Simulation summary

HSE06 with spin–orbit coupling run on triclinic barium hexafluoroantimonate (P-1), electrons finished: Seebeck coefficient at 600 K and a carrier concentration of 1e+18 cm⁻³ = -549 μV/K, Seebeck coefficient at 600 K and a carrier concentration of 1e+19 cm⁻³ = -352 μV/K, Seebeck coefficient at 600 K and a carrier concentration of 1e+20 cm⁻³ = -168 μV/K, Seebeck coefficient at 600 K and a carrier concentration of 1e+21 cm⁻³ = -40 μV/K